{"compound": "thermal ALD of ScSi on Sc/Si-terminated ScSi(010) (axes c < a < b) from Sc(Me-amd)3, then SiHCl3, then H2", "system": "doses: 10 Pa for 2 s then 100 Pa for 10 s then 100 Pa for 10 s, with 5 s purges, Me-amd: N,N'-dimethylacetamidinate", "method": "a mean-field microkinetic model on optB88-vdW//rev-vdW-DF2 (worse than guessing on published processes)", "remark": "this model missed its lab check; the model has no silicide that is richer in Si; the model has no sink for the precursor's carbon, so any that stays limits growth; some by-products' volatility is assumed; saturation is unsure, as dense layers rebuild the surface; no growth of ScSi, with solid C favoured; that may be false, as this functional puts deposition too far uphill", "net Sc growth per cycle (200 °C) [atoms/nm²]": 0.00, "net Sc growth per cycle (300 °C) [atoms/nm²]": 0.00}